First-principles data

Crystal	Symmetry	Functional	Density of states at the Fermi energy including spin-orbit interaction [per eV per atom]	Cohesion energy calculated with SO coupling [eV/atom]
Ir₂RhMg	Imm2, No. 44	r2SCAN meta-GGA	0.49	5.22